DFT results

Within B3LYP-D4/C-PCM with no outer waters, [VO(OH)₃](aq) (singlet with a tetrahedral ligand arrangement) is found to have a bond length from V to oxo of 1.574 Å and a bond length from V to hydroxide of 1.775 Å.